| Formula | Symmetry | System | Method | Remark | E<sub>f</sub> [eV atom⁻¹] |
|---|---|---|---|---|---|
| Ru3Ge | P63/mmc | - | DFT (PBEsol) | - | 0.1 |
| HfZrTi2S4Se4 | C2/m | - | HSE06+D3(BJ) | - | -1.5 |
| TiHf<sub>2</sub>S<sub>2</sub>Se<sub>4</sub> | C2/m, monoclinic | sheet, 1 layer | PET-OMat-S (machine-learned potential) | doubtful: it includes the strain energy of another functional's geometry | -1.3 |
| Hg<sub>2</sub>CdTe<sub>3</sub> | Cc, monoclinic | - | HSE06 hybrid DFT | doubtful: it includes the strain energy of another functional's geometry | -0.4 |
| InPdSr | Pnma, orthorhombic | - | SevenNet-l3i5 (machine-learned potential) | - | -0.7 |
| Ti2ZrMoTe8 | P2/m | sheet, 1 layer | r2SCAN+rVV10 | not the ground state | -0.6 |
| Mg6Si2SO | C2/m | - | HSE06 hybrid DFT | doubtful: it includes the strain energy of another functional's geometry | -0.7 |
| ordered SnSTe<sub>0.5</sub>Se<sub>0.5</sub> | Pmc2<sub>1</sub>, orthorhombic | - | HSE06+D3(BJ) | doubtful: it includes the strain energy of another functional's geometry | -0.4 |